HSE06 gives Hg_Ga in monoclinic Ga2O3 (Ga site with O coordination number 6 and average bond distance 2.00 Å, supercell moment 2 μB for charge +1, 1 μB for charge 0) (remark: the host also self-traps holes; such energies were too low in their lab check) an Eem for hole capture at q = 0 (vertical, if radiative) of 0.33 eV and a vertical photoionisation energy for hole release from charge state +1 of 1.98 eV.
B2GP-PLYP-D3(BJ)//ωB97X-D3(BJ) predicts that the gas-phase dissociative ionization e⁻ + AlMe2(SiH3) → AlMe(SiH3) + CH3⁺ + 2 e⁻ (remark: not checked against measurements) has a thermochemical threshold Eth(0 K) of 13.13 eV.
RPBE predicts that interstitial H at the θ-CuAl2 (101)[010] symmetric tilt grain boundary (solute concentration per unit boundary area: 1.08 nm⁻²) (remark: not checked against measurements; a lower structure of the clean boundary exists) has a segregation energy relative to the equivalent site in bulk CuAl2 (negative if bound), most stable site of -0.07 eV.
rev-vdW-DF2 on r²SCAN+rVV10 geometries predicts that the reaction Si-O + H2 → Si-H + H-O of one molecule with one Si-O bond in OSG (SiCOH) with one methyl group per three Si atoms (modeled as Si30C10O55H30) (site selected as typical, Si–O distance 1.61 Å, first shell of 4 O for the attacked Si and 2 Si for the leaving O, Si–O–Si = 142°) (remark: the same calculation in r2SCAN+rVV10 missed its lab check on reaction energies; the glass is a bond-switching model) has an E(product) − E(empty glass) − E(free molecule) of 1.28 eV.
r²SCAN predicts that Al_i in Al3Ru2 (I4/mmm) (remark: not checked against measurements; a lower path may exist; uses lower magnetic states in which it wasn't relaxed) has a ΔVm (c axis) of 2.0 Å3, a Vineyard prefactor of the jump rate, c-axis hop of 2.4 THz and a modulus of the saddle-point imaginary phonon frequency for c-axis migration of 3.5 THz.
HSE06 + transition-state theory with r²SCAN prefactors predicts that interstitial H in amorphous InGaZnO4 of low density (5.53 g/cm³) (168-atom sample no. 5) (remark: a learned potential made the glass; the activation energy is too high, to judge by measurements) has a log₁₀(D / cm² s⁻¹) at 100 °C for EF = E_CBM, including trapping at q = -1 of -21.4, a log₁₀(D / cm² s⁻¹) at 200 °C for EF = E_CBM, including trapping at q = -1 of -17.2, a log₁₀(D / cm² s⁻¹) at 300 °C for EF = E_CBM, including trapping at q = -1 of -14.5 and a log₁₀(D / cm² s⁻¹) at 400 °C for EF = E_CBM, including trapping at q = -1 of -12.6.
ωB97M-V/SMD//B3LYP-D4 gives the aqueous reaction HCl + Te(GeH3)(GeH2OH) → TeH(GeH3) + GeH2Cl(OH) (undissociated molecules at 1 mol/L in pure water, no explicit solvent) (remark: checked against only a few measurements) a reaction free energy at 25 °C of -23.4 kJ mol⁻¹ and a ΔE_rxn (electronic) of -13.2 kJ mol⁻¹.
one-shot HSE06 on r²SCAN+rVV10 orbitals and geometries predicts that a freestanding ZrO2 membrane with (001) faces and 2 cation layers, derived from the tetragonal P42/nmc polymorph (indexing cell: 3.6 × 3.6 × 5.2 Å, adsorbates: none) (remark: not checked against measurements) has a surface energy per unit area (mean of both faces) of 1.16 J m-2, an energy above the bulk monoclinic (P21/c) polymorph of 1033.0 meV per cation and an energy of the parent bulk crystal relative to the bulk monoclinic (P21/c) phase of 96.6 meV per cation.